compound  system  theory  shortest bond from adsorbate N to surface Al [Å]  shortest bond from adsorbate C to surface Al [Å]  longest C-C bond length within the adsorbate [Å]  longest C-N bond length within the adsorbate [Å]
iPr-dad adsorbed on Al-terminated NiAl(100)  iPr-dad: 1,4-diisopropyl-1,4-diazabutadiene  rev-vdW-DF2  2.04  2.02  1.56  1.56